Simulation summary

## Pb₂AuO₂I in R3̄m, rhombohedral
HSE06 results
theoretical E_gap: 2.60 eV

## Ru₃Ni₃Ge₂Si₂ in Cm, monoclinic
HSE06 results
theoretical E_gap: 0.00 eV

## MgAg2GeTe4 in C2
HSE06 results
theoretical E_gap: 1.17 eV

## C₆HCl₂N₃O₆ in C2, monoclinic, at p = 1.5 GPa
CAM-B3LYP results
theoretical E_gap: 6.52 eV

## Pt₂Al in P6₃/mmc, hexagonal
r2SCAN results
theoretical E_gap: 0.00 eV

## C₂₂H₁₄N₂ in P2₁/c, monoclinic
HSE06+D3 results
theoretical E_gap: 2.91 eV

## Pt3FeNi4 in Pmm2
AM05 results
theoretical E_gap: 0.00 eV

## In₇GaSb₅As₃ in P3m1, trigonal, at p = 8 GPa
HSE06 results
theoretical E_gap: 0.00 eV

## MnNi₅Pd₂ in I4/mmm, tetragonal
PBEsol results
theoretical E_gap: 0.00 eV

## Pd₅PbGe in P4/mmm, tetragonal
PBEsol results
theoretical E_gap: 0.00 eV

## Sm₂CrMoO₈ in I4̄m2, tetragonal, [001] axis strained by +4.5%, remaining dimensions unchanged
HSE06 results
remark: doubtful: the run may have ended in a false, metastable or unconverged electronic or spin state
theoretical E_gap: 0.00 eV

## Ti₃Co₁₃ in P6̄m2, hexagonal, at p = 4 GPa
r2SCAN results
remark: doubtful
theoretical E_gap: 0.00 eV